Computed values

transition-state theory on r2SCAN+rVV10 predicts that pentakis(dimethylamido)tantalum adsorbed on a full inhibitor layer of acetylacetone (enol) (bound by Hacac → C5H7O2* + ½ H2; 2.5 per nm²) on bare Ru(0001) (1.57 nm² cell) (remark: not checked against measurements; with estimated vibrations) has an Arrhenius activation energy E_a,des for desorption of the intact molecule, T = 250 °C of 0.95 eV, a log10 of the pre-exponential factor for molecular desorption in s⁻¹ at 250 °C of 19.6, a log10 of the first-order rate constant for molecular desorption in s⁻¹ at 150 °C of 8.2, a log10 of the first-order rate constant for molecular desorption in s⁻¹ at 250 °C of 10.4 and a log10 of the first-order rate constant for molecular desorption in s⁻¹ at 350 °C of 11.9.

transition-state theory on optB88-vdW//r2SCAN+rVV10 gives tetrakis(dimethylamido)hafnium adsorbed on a full inhibitor layer of acetic acid (bound by AcOH + NH2* → C2H3O2* + NH3; 4.3 per nm²) on amorphous Si3N4 with 4.3 NH2 and 4.3 NH per 100 Å² of surface (supercell area of 1.16 nm²) (remark: not checked against measurements; one patch of a glass that a learned potential made; the slab has a lower form; with estimated vibrations) an Arrhenius activation energy E_a,des for desorption of the intact molecule, T = 250 °C of 0.98 eV, a log10 of the first-order rate constant for molecular desorption in s⁻¹ at 150 °C of 7.4, a log10 of the first-order rate constant for molecular desorption in s⁻¹ at 250 °C of 9.6 and a log10 of the first-order rate constant for molecular desorption in s⁻¹ at 350 °C of 11.2.

transition-state theory on optB88-vdW//r2SCAN+rVV10 predicts that tris(acetylacetonato)ruthenium adsorbed on a full inhibitor layer of bis(dimethylamino)dimethylsilane (bound by SiMe2(NMe2)2 + H* → SiC4H12N* + C2H7N; 2.1 per nm²), less one molecule per cell, on non-crystalline SiO2 with 4.1 surface OH groups per square nanometer (supercell area of 1.45 nm²) (remark: not checked against measurements; one patch of a glass that a learned potential made; the reference layer relaxed to a lower form; the slab has a lower form; with estimated vibrations) has an Arrhenius activation energy E_a,des for desorption of the intact molecule, T = 250 °C of 1.59 eV, a log10 of the first-order rate constant for molecular desorption in s⁻¹ at 150 °C of 0.3, a log10 of the first-order rate constant for molecular desorption in s⁻¹ at 250 °C of 3.9 and a log10 of the first-order rate constant for molecular desorption in s⁻¹ at 350 °C of 6.4.

transition-state theory on optB88-vdW//r2SCAN+rVV10 predicts that (cyclopentadienyl)tris(dimethylamido)hafnium adsorbed on a full inhibitor layer of isopropanol (bound by iPrOH → C3H7O* + ½ H2; 4.0 per nm²), less one molecule per cell, on clean W(110) surface (supercell area of 1.48 nm²) (remark: not checked against measurements; with estimated vibrations) has an Arrhenius activation energy E_a,des for desorption of the intact molecule, T = 250 °C of 0.82 eV, a log10 of the first-order rate constant for molecular desorption in s⁻¹ at 150 °C of 9.4, a log10 of the first-order rate constant for molecular desorption in s⁻¹ at 250 °C of 11.2 and a log10 of the first-order rate constant for molecular desorption in s⁻¹ at 350 °C of 12.5.